DFT results

With r²SCAN, we obtain for Sc3Pt4Ge4 (space group Immm) a field gradient Vzz (Pt) of -12.4 ×10²¹ V/m² and a field gradient's asymmetry (Pt) of 0.03. With r2SCAN+rVV10, we obtain for Cs2 Hg2 P2 Se6 (space group C2/m, #12) a field gradient Vzz (Hg) of 46.8 ×10²¹ V/m² and a field gradient's asymmetry (Hg) of 0.05. With r²SCAN, we obtain for IrSn4 (space group P3121) a field gradient Vzz (Ir) of 4.16 ×10²¹ V/m², a field gradient's asymmetry (Ir) of 0.50, a quadrupole coupling size (Ir) of 82.1 MHz and a highest NQR line (Ir) of 42.7 MHz. Calculations on La6IrCl11 (space group C2/m) with r2SCAN+rVV10 yield a field gradient Vzz (Ir) of 99.1 ×10²¹ V/m², a field gradient's asymmetry (Ir) of 0.07, a quadrupole coupling size (Ir) of 1954 MHz and a highest NQR line (Ir) of 978 MHz. With r²SCAN, we obtain for Os3 Sn7 (space group Im-3m, #229) a field gradient Vzz (Os) of -16.0 ×10²¹ V/m², a field gradient's asymmetry (Os) of 0.00, a quadrupole coupling size (Os) of 333 MHz and a highest NQR line (Os) of 166 MHz.